Calculated properties

At the r2SCAN level, a defect pair of lanthanum replacing aluminum and a hydrogen interstitial defect (La_Al–H_i) in alpha-Al2O3 (space group R-3c) (lowest formation energy configuration for each q) (remark: not checked against measurements) shows a ΔV_rel (q = +1, EF = EV) of 21.4 Å^3, a relaxation volume of the defect with charge +1, electron chemical potential at the CBM of 29.3 Å^3, a slope of defect formation energy vs. (001) biaxial tensile strain, charge state +1, Fermi level at VBM of -575 meV/%, a strain sensitivity of the defect formation energy under [100] uniaxial tensile stress, signed minimum over orientations (q = +1, Fermi level at VBM) of -217 meV/% and a strain coefficient of the formation energy (tension positive) for uniaxial loading along [100] with free lateral relaxation, most positive over orientations, charge +1, Fermi level at EV of -179 meV/%. At the PBEsol ΔSCF on r²SCAN+rVV10 geometries level, a C atom (in C6H10; bonded to 3 H and C; one of 2 alike) of reacted 3-hexyne (turned into C7H13 (with CH3 from the slab, on Si)) on amorphous SiO2 slab with 2.1 –OSiMe3/nm² and 2.1 OH/nm² on its surface (surface concentration Γ = 0.69 nm⁻²) (remark: its lab check passed, but had no case like this; one small patch, and a learned potential made the glass; the surface is metastable, as it has a lower form; other products may be lower) shows a BE(C 1s) relative to E_vac of the surface prior to adsorption (single-line experimental calibration) of 289.51 eV. According to ωB97M-V//r²SCAN+rVV10, ClF3 at the clean hexagonal La2O3(0001) surface (coverage 0.83 per nm², reacted: split into FCl (on La) and 2 × F (on La), 2 Cl-F bonds opened) (remark: not checked against measurements; other products may be lower) has a reactive adsorption energy from the gas (negative if exothermic) of -4.67 eV. According to LAK on r²SCAN geometries, an O atom (bonded to 2 In and 2 Zn; to 2 In and 1 Zn without the defect; 2.64 Å from the defect) at an O vacancy holding two H (charge 0; as two H on metals; the missing O was bonded to 4 In; nearest metals In at 2.2 Å, In at 2.3 Å, In at 2.4 Å, In at 2.8 Å and Zn at 3.0 Å) in In-Ga-Zn oxide (amorphous, 2:1:3 metal atomic ratio) (remark: such values missed their lab check; a learned potential made the glass) has a C_Q(¹⁷O) of -1.65 MHz. At the ωB97X-D3(BJ) level, the gas-phase reaction SiCl(CH3)(OCH3)2 + CH3OH → SiCl(OCH3)3 + CH4 shows a reaction entropy change ΔS at 298 K and a pressure of 1 bar of -36.5 J/(mol K) and a ΔZPE of reaction of -1.2 kJ/mol. According to DD-PBE0 on HSE06 geometries, a defect pair of oxygen replacing nitrogen and zirconium replacing aluminum (O_N–Zr_Al) in 2H-AlN (charge +1, spin 1/2, about Cs symmetry, nucleus: Al with 4 N at 1.86 to 1.93 Å, 2.95 Å from the atom with the most spin, mean of 2 alike) has a ²⁷Al CQ of -5.29 MHz and an atomic spin population (Voronoi partitioning) of 0.013 electrons. According to ωB97M(2) with measured sublimation enthalpies, the reaction Ir(MeCp)(cod)(g) + 51/10 N2H4(g) → Ir(s) + 51/5 HCN(g) + 7 H2(g) + 19/5 CH4(g) (cod: 1,5-cyclooctadiene) (remark: the same calculation in ωB97M-V missed its lab check) has an enthalpy of reaction at 298 K of 5.18 eV. According to HISS, a defect pair of a substitutional gold atom and a substitutional sulfur atom (Au_Si–S_Si) in diamond cubic Si (spin state with total moment 2 μB for defect charge +1 and 1 μB for defect charge 0) (remark: the spin is unsure; such barriers missed their lab check, and real ones can be far lower) has a Marcus activation energy for electron capture by the defect in charge state +1 of 0.43 eV and a Marcus activation energy for hole capture by the defect in charge state 0 of 0.38 eV. According to HSE06, a defect pair of fluorine replacing oxygen and magnesium replacing hafnium (F_O–Mg_Hf) in polar orthorhombic HfO2 (space group Pca21) (charge 0, spin 1/2, on the O site with 3 Hf at a mean 2.10 Å, about C1 symmetry, nucleus: Hf with 7 O at 2.02 to 2.24 Å, 2.24 Å from the atom with the most spin) (remark: this charge is never the stable one; the electron may be partly the host's own; the isotropic part lacks core polarization) has a hafnium-177 hyperfine interaction tensor eigenvalue closest to zero of -15.3 MHz, a ¹⁷⁷Hf A-tensor eigenvalue of intermediate magnitude of -16.1 MHz and a principal component of A(¹⁷⁷Hf) with the largest absolute value of -16.5 MHz. According to harmonic transition-state theory on r²SCAN+rVV10//rev-vdW-DF2, SiI2OCH3* → CH3O* + SiI2* on the Si-terminated HfSi(210) surface (b < c < a) (remark: the same calculation in rev-vdW-DF2 missed its lab check on barriers) has a base-10 logarithm of the forward reaction rate constant in s⁻¹ at 200 °C of 5.1, a base-10 logarithm of the forward reaction rate constant in s⁻¹ at 300 °C of 6.5, a base-10 logarithm of the forward reaction rate constant in s⁻¹ at 400 °C of 7.5 and a log10(k_rev/s⁻¹) at 300 °C, per site at unit coverages of 4.8. At the rev-vdW-DF2 level, SiH3SiHSiH3 on NiSi(111) with mixed Ni/Si termination and an iPr-dad precoverage of 0.6 per nm² (1.54 nm² cell, iPr-dad: 1,4-diisopropyl-1,4-diazabutadiene) shows a net Bader charge of the adsorbate of -0.10 e, a Δφ on adsorption of 0.17 eV and a highest harmonic vibrational frequency of the adsorbate of 2151 cm-1. At the CCSD(T) with a fixed core hole on r²SCAN+rVV10 geometries level, an Al atom (bonded to C and 2 Cl) of gaseous dichloro(methyl)aluminium (AlMeCl2) (isolated molecule) (remark: its lab check passed, but lacked some of these elements) shows a XPS chemical shift of Al 2p3/2 vs. Al bonded to 3 Cl in AlCl3(g) of -1.07 eV.